Calculated properties

triclinic ordered AuBr1.5Cl0.5 (P-1) / r2SCAN+rVV10 / ΔEf: -0.17 eV atom⁻¹